DFT results

At the HSE06 hybrid DFT level, rhombohedral BaBi2Al2O7 [R32] (uniaxially strained by -1% along [0001]) shows a mean atomic volume of 17.7 Å^3/atom.